Formula, Space group, Case, Theory, Remark, Result
In4GaAsSb4, "R3m, No. 160", uniaxial [0001] strain of +0.5%, OFR2, -, electronic density of states near the Fermi level (within about 0.2 eV) 0.068 states/eV per atom
hexagonal Sb2Te, -, "+3% strain along the [11-20] axis, no transverse cell relaxation", DFT-LDA, -, electronic density of states near the Fermi level (within about 0.2 eV) 0.071 states/eV per atom
WMoRu5Ag, Amm2, +0.8% biaxial strain in the (001) plane, r²SCAN, "doubtful: the average over energy may be far from the value at the Fermi level itself, and can even change the other way", electronic density of states near the Fermi level (within about 0.2 eV) 0.744 states/eV per atom
tetragonal yttrium disilicide, -, -, HSE, -, electronic density of states near the Fermi level (within about 0.2 eV) 0.323 states/eV per atom
Ag3Ca4Ge, "R-3m, No. 166", uniaxial [11-20] strain of -0.8%, r²SCAN, -, electronic density of states near the Fermi level (within about 0.2 eV) 0.416 states/eV per atom; strain energy 0.343 meV per atom; σ_uniaxial (tensile > 0) -0.526 GPa
ZnNi2Y2, "Immm, No. 71", -, GGA-PBEsol, -, electronic density of states near the Fermi level (within about 0.2 eV) 0.684 states/eV per atom
BiGd4SbO4, "P4/mmm, No. 123", -, PBEsol+SOC, -, electronic density of states near the Fermi level (within about 0.2 eV) 0.155 states/eV per atom; highest spin moment of any atom 6.729 Bohr magnetons; magnitude of the largest atomic orbital magnetic moment 0.030 Bohr magnetons
Fe2LaO, Imma, -, GGA-PBEsol, -, electronic density of states near the Fermi level (within about 0.2 eV) 0.570 states/eV per atom; spin polarisation in the vicinity of the Fermi level -35.32 %; highest spin moment of any atom 0.916 Bohr magnetons
AlZnLiBa, "R3m, No. 160", -, HSE, -, electronic density of states near the Fermi level (within about 0.2 eV) 0.325 states/eV per atom; Fermi velocity averaged over the Fermi surface 5.559 10⁵ m/s
HgSn2SeTe2, "Imm2, No. 44", -, TASK, -, electronic density of states near the Fermi level (within about 0.2 eV) 0.334 states/eV per atom
Sr2CdPBi, P4/mmm, -, AM05, -, electronic density of states near the Fermi level (within about 0.2 eV) 0.256 states/eV per atom
Au4HfSc, "C2/m, No. 12", -, r²SCAN, -, electronic density of states near the Fermi level (within about 0.2 eV) 0.198 states/eV per atom